Computed values

Q: What does r²SCAN give for ZnCrF6 [R-3] (-1.2% uniaxial strain along [0001])?
A: The maximum site-projected spin moment is 1.731 μ_B, the E$_{strain}$ is 0.377 meV atom⁻¹ and the uniaxial stress (tension positive) is -0.832 GPa.

Task: estimate the PBEsol+SOC result for SrVZnF$_{6}$ [P312, #149].
Answer: maximum site-projected spin moment 2.658 μ_B and maximum magnitude of the site-projected orbital moment 0.043 μ_B

Q: What does HSE give for CoCu$_{4}$Sn [F-43m, #216] (remark: not the ground state; doubtful)?
A: The maximum site-projected spin moment is 2.029 μ_B.

Q: What does GGA-PBEsol give for In$_{2}$MnZnF$_{6}$ [Fm-3m, #225] (+2% biaxial strain in the (110) plane, other dimensions held)?
A: The maximum site-projected spin moment is 4.353 μ_B, the E$_{strain}$ is 5.834 meV atom⁻¹ and the average in-plane normal stress (+ tensile, − compressive) is 3.088 GPa.

Task: estimate the BLYP result for MnNiF$_{6}$ [R-3, #148].
Answer: maximum site-projected spin moment 2.677 μ_B

Q: What does HISS give for MnPbF$_{6}$ [P-1, #2] (on the lattice of MnSnF6)?
A: The maximum site-projected spin moment is 2.671 μ_B.

Task: estimate the r²SCAN result for PuCl3 [P63/m] (+1.5% biaxial strain in the (0001) plane).
Answer: maximum site-projected spin moment 4.804 μ_B, E$_{strain}$ 1.681 meV atom⁻¹ and average in-plane normal stress (+ tensile, − compressive) 0.686 GPa

Q: What does M06-SX give for antiperovskite Co$_{3}$InN?
A: The maximum site-projected spin moment is 1.104 μ_B.

Q: What does HSE give for K3EuBi2S6 [C2/m]?
A: The maximum site-projected spin moment is 6.126 μ_B.

Q: What does HSE give for ordered MnHgSe$_{0.5}$Te$_{1.5}$ [P3m1, #156] (remark: not the ground state)?
A: The maximum site-projected spin moment is 4.688 μ_B.

Task: estimate the HSE06+D3(BJ) result for MgVI$_{4}$ [R-3m, #166] (+2.4% uniaxial strain along [11-20]).
Answer: maximum site-projected spin moment 2.821 μ_B, E$_{strain}$ 2.857 meV atom⁻¹ and uniaxial stress (tension positive) 1.201 GPa

Q: What does vdW-DF-cx give for CaRuO$_{4}$ [I4$_{1}$/a, #88] (+1% biaxial strain in the (001) plane)?
A: The maximum site-projected spin moment is 0.926 μ_B.